Computed values

When Sb substituting for Sn in ZrSnS2Se2 in P-3m1 (1 in 4) is calculated with r²SCAN+D3(BJ) (remark: doubtful: the moment doesn't fit the electron count, so bands are partly filled on this k-mesh), the net spin magnetization integrated over the cell is 0.556 μB and the maximum local spin moment is 0.089 μB.